Crystal & Space group & System & Theory & Remark & Surface energy [J/m²] \\
\hline
(10-14)-oriented rhombohedral Mg2TiGeO6 surface & R3 & - & r²SCAN & - & 1.2 \\
(11-20)-oriented rhombohedral ordered Ga0.2Al0.8N surface & R3m & - & r2SCAN+rVV10 & - & 2.6 \\
ScHfMo3C5 & P63mc & (20-23) surface & r²SCAN & - & 2.6 \\
(21-30)-oriented hexagonal silicon diiodide surface & P6_3/m & - & r2SCAN+rVV10 & - & 0.2 \\
(111)-oriented orthorhombic Mg15Hf16WN32 surface & Pmm2 & - & r²SCAN & - & 2.8 \\
(010)-oriented orthorhombic Nb3I7 surface & Cmce & - & r2SCAN+rVV10 & - & 0.1 \\
SrCeGd11Cu3O24 & P1 & (100) surface & r²SCAN & may be polar & 1.1 \\
(0001)-oriented trigonal Y4As2Te3 surface & P-3m1 & - & r2SCAN+rVV10 & - & 0.2 \\
(10-10)-oriented hexagonal ScTiN2 surface & P6_3/mmc & - & r²SCAN & - & 1.9 \\
La4Ir2O9 & P321 & (10-10) surface & r²SCAN & - & 1.0 \\
Ca5Zn3Ge4O16 & P-1 & (10-1) surface & r²SCAN & - & 1.2 \\
(211)-oriented orthorhombic KTlTa2Te2O12 surface & Imm2 & - & r²SCAN & may be polar & 1.2 \\